When the gas-phase DEA reaction IrHF$_{3}$ + e⁻ → IrF$_{3}$⁻ + H is calculated with B2GP-PLYP-D3(BJ)//ωB97X-D3(BJ) (remark: not checked against measurements; a ground state's spin is unsure), the thermochemical threshold energy at 0 K is -0.50 eV. We ran RPBE on Cu_3 on clean RuO$_{2}$(110) (unreacted with the surface) (remark: the same calculation in r2SCAN+rVV10 missed its lab check; the slab's magnetism may be an artefact) and found that its energy of the heaped or upright form less the flat-lying form is -0.16 eV. We ran ωB97M-V//ωB97X-D3(BJ) on the gas-phase dissociative electron attachment e⁻ + TiCl3(O2CH) → TiCl3⁻ + O2CH (remark: not checked against measurements) and found that its thermochemical threshold energy at 0 K is 1.64 eV. We ran HSE06-D3(BJ)//r2SCAN+rVV10 on the etch step (*Si)2(*SiH)SiH + H(g) → (*Si)2SiH2 + *SiH• (H• breaking the Si-Si dimer bond; biaxially strained by -2%) on Si(100)(2×1) with two H atoms per dimer (one on each Si) (1.14 nm² cell) (remark: not checked against measurements) and found that its reaction energy (from the separated reactants to the product) is -1.21 eV. When the reaction N-H* + Ru(EtCp)2 → N-Ru(EtCp)* + EtCpH (Ru(EtCp)2 = bis(ethylcyclopentadienyl)ruthenium) at a full inhibitor layer of hexafluoroacetylacetone (enol) (bound by Hhfac + NH2* → C5HO2F6* + NH3; 1.7 per nm²) on amorphous Si3N4 with 4.3 NH2 and 4.3 NH per nm² (1.16 nm² cell, gas at 10 Pa) is calculated with transition-state theory on r2SCAN+rVV10 (remark: not checked against measurements; its edge-sharing tetrahedra may be unusually reactive; one patch of a glass that a learned potential made; the slab has a lower form; with estimated vibrations), the Arrhenius activation energy of the reaction from the adsorbed state (250 °C) is 3.10 eV, the log10 of the prefactor of the reaction from the adsorbed state in s⁻¹ (250 °C) is 12.9, the log10 of the rate constant of the reaction from the adsorbed state in s⁻¹ (250 °C) is -17.0, the log10 of the reverse rate constant in s⁻¹ (250 °C) is 8.9, the Arrhenius activation energy of desorption of the gaseous product (250 °C) is 1.30 eV and the log10 of the prefactor of desorption of the gaseous product in s⁻¹ (250 °C) is 18.4. When C on the O site next to C on the O site (CO–CO) in α-quartz silica (charge 0, atom: Si with 3 O at 1.60 to 1.63 Å and 1 C at 1.86 Å, 1.9 Å from the defect) is calculated with HSE06 ΔSCF on r2SCAN geometries (remark: such values missed their lab check; the frozen core may make Si's shifts 10 to 20% too large), the core-level Si 2p binding-energy shift (relative to the perfect crystal) is -0.84 eV. When orthorhombic antipolar Hf$_{0.5}$Zr$_{0.5}$O$_{2}$ (space group No. 61, Pbca) containing cerium on 6.25% of its cation sites (clamped to the polar phase's (111) plane at +2% biaxial strain, in its own lowest orientation, one quasi-random Hf15Zr15Ce2O64 cell) is calculated with GGA-PBEsol (remark: not checked against measurements), the energy relative to the polar Pca21 film is -5.1 meV per formula unit. When Bi on the Si site (BiSi) in sinoite (disilicon dinitride oxide) (in the growth that favours it most, with chemical potentials relative to the elements of 0 eV for Bi and -1.69 eV for Si) is calculated with r2SCAN with HSE06 band edges (remark: not converged with the cell's size; not checked against measurements), the formation energy with Fermi level at valence band top (charge +1) is 4.75 eV, the formation energy with Fermi level at valence band top (charge -1) is 9.06 eV, the formation energy with Fermi level at valence band top (charge -2) is 15.07 eV and the formation energy with Fermi level in mid gap is 5.75 eV. When RuO(Me-amd) adsorbed on Ru(10-11) (Me-amd: N,N'-dimethylacetamidinate) is calculated with rev-vdW-DF2, the shortest bond from adsorbate Ru to surface Ru is 2.53 Å, the shortest bond from adsorbate N to surface Ru is 2.04 Å, the shortest bond from adsorbate C to surface Ru is 2.15 Å, the shortest bond from adsorbate O to surface Ru is 2.03 Å, the longest C-N bond length within the adsorbate is 1.50 Å and the C-C bond length within the adsorbate is 1.52 Å. We ran optB88-vdW//rev-vdW-DF2 on the reaction CCCC* → CCC* + C* on Si-terminated NbSi2(10-12) (remark: the same calculation in rev-vdW-DF2 missed its lab check; the surface itself rearranges) and found that its activation barrier from the adsorbed reactant is 1.47 eV. When a single Ru adatom on θ-TaN(0001), with a full layer of NH in the places of the next N (unreacted with the surface) is calculated with GGA-PBEsol (remark: the same calculation in r2SCAN+rVV10 missed its lab check; an idealized termination), the binding energy against the free atom (positive if bound) is 3.67 eV. We ran r²SCAN on an O atom (bonded to 1 In, 1 Ga and 2 Zn; 2.63 Å from the defect) at an O vacancy (charge +2; the missing O was bonded to 1 In, 2 Ga and 1 Zn; nearest metals Zn at 2.3 Å, In at 2.6 Å, Ga at 2.8 Å, Ga at 2.9 Å and Ga at 3.1 Å) in a-InGaZnO (In:Ga:Zn = 1:3:6) (remark: not checked against measurements; a learned potential made the glass; without the cell's charged background, about 0.2 eV higher per unit of positive charge; with the core hole its sign may differ) and found that its initial-state O 1s binding-energy shift (relative to its element's mean in the defect-free film) is 0.23 eV and its initial-state O 1s binding-energy shift (relative to the same atom without the defect) is 0.37 eV. When the reaction B-N + HF → B-F + H-N of one molecule with one B-N bond in amorphous sp²-bonded BN (at the bond with the lowest transition state found) is calculated with PBE0-D3(BJ) on r2SCAN+rVV10 geometries (remark: barely checked against measurements; the glass is a bond-switching model; probably about 0.2 eV too low, to judge by coupled cluster on molecules; the molecule may have easier ways to react), the activation barrier (from the molecule's lowest state beside the bond) is 0.06 eV. We ran RPBE//rev-vdW-DF2 on the decomposition of chemisorbed or physisorbed CH$_{3}$CCHCCH$_{3}$ to surface-bound CH$_{3}$CCHCCH$_{2}$ and H on Al/Rh-terminated RhAl(110) (remark: not checked against measurements) and found that its reaction energy (each species adsorbed separately) is 0.22 eV. When the reaction OH* + aniline → NHPh* + H2O on amorphous InGaZnO4 with 6.9 OH per nm² (1.16 nm² cell) is calculated with optB88-vdW//r2SCAN+rVV10 (remark: r2SCAN+rVV10 missed its lab check on barriers; one patch of a glass that a learned potential made; the slab has a lower form), the activation barrier (from the adsorbed state) is 0.60 eV and the transition-state energy (relative to the separated reactants) is -0.56 eV. When the appearance of I⁺ from gas-phase HI under electron impact (co-products: H + 2 e⁻) is calculated with r2SCAN-D4//ωB97X-D3(BJ) (remark: not checked against measurements), the thermochemical threshold energy at 0 K is 13.36 eV. We ran scalar-relativistic PBE0 on a two-atom system of uncharged Ne and Ru in free space (lowest electronic state found, relative to the separate atoms) (remark: not checked against measurements) and found that its interaction energy (0.2 Å apart) is 8280.2 eV, its interaction energy (0.25 Å apart) is 5119.9 eV, its interaction energy (0.3 Å apart) is 3331.9 eV, its interaction energy (0.35 Å apart) is 2279.4 eV, its interaction energy (0.4 Å apart) is 1627.6 eV and its interaction energy (0.45 Å apart) is 1193.6 eV. When the aqueous ligand substitution [SiO(OH)$_{3}$]⁻ + C$_{6}$H$_{6}$O$_{2}$ → [Si(C$_{6}$H$_{4}$O$_{2}$)(OH)$_{3}$]⁻ + H$_{2}$O (ligand, in any protonation state: catecholate) is calculated with ωB97M-V/SMD//B3LYP-D4 with 12 explicit outer waters plus a DLPNO-CCSD(T) correction found without them (remark: not checked against measurements, and ωB97M-V/SMD's mean absolute error on binding constants is 1.8 log units), the log10 of the equilibrium constant at 25 °C is 1.4. We ran B3LYP-D4/C-PCM on the transition state in the aqueous cleavage of the Si-Cl bond of Si(OSiH3)(OH)2-Cl (a cluster model of SiO2 with leftover Cl) by OH⁻ (3 further explicit waters, etchant at 1 mol/L, direct path with no adduct; at this point: Si-O forms and Si-Cl breaks) and found that its Si-Cl distance (bond to the leaving group) is 2.302 Å, its magnitude of the imaginary frequency is 155 cm-1, its Si-O distance (forming bond) is 2.189 Å and its angle between the forming bond and the bond to the leaving group is 171 degrees. We ran HSE06 on r2SCAN geometries on 1.0×10²¹ cm⁻³ Ga-doped SiC (polytype 4H, P63mc, Si-site dopant fraction 2.08%) (periodic array of neutral dopants, site beside 4 C (hexagonal), at the undoped r2SCAN lattice, site symmetry 3m, no spin-orbit coupling) (remark: this method missed its lab check; another form is close in energy, and other methods may prefer it) and found that its optical effective mass (undoped host with as many holes in rigid bands) is 1.03 m_e and its unscreened plasma energy (undoped host with as many holes in rigid bands) is 1.16 eV. When wurtzite GaN with Sc on 16.7% of the cation sites, with the dopants confined to every second basal plane (stress-free, Ga40Sc8N48 cell) is calculated with r²SCAN (remark: the same calculation in r2SCAN+rVV10 missed its lab check), the optical permittivity perpendicular to c is 5.61 and the optical permittivity along c is 5.70. When the gas-phase reaction Fe(C6H6)(dmbd) → Fe(dmbd) + C6H6 (dmbd: 2,3-dimethylbutadiene) is calculated with ωB97M(2)//PBE0-D3(BJ) (remark: not checked against measurements; far from the other functionals), the bond dissociation enthalpy at 298 K is 479.7 kJ/mol. When W on the Al site (WAl) in aluminum nitride (AlN) (charge +3) is calculated with GGA-PBEsol, the distance from W to N (the 3 nearest N) is 1.88 Å, the stretching force constant between W and N (the 3 nearest N) is 24.8 eV/Å², the distance from W to N (the 4th nearest N) is 1.88 Å and the stretching force constant between W and N (the 4th nearest N) is 23.2 eV/Å². When the gas-phase dissociative electron attachment e⁻ + RhI(CO)3 → RhI(CO)2⁻ + CO is calculated with ωB97M-V//ωB97X-D3(BJ) (remark: not checked against measurements), the thermochemical threshold energy at 0 K is -0.96 eV.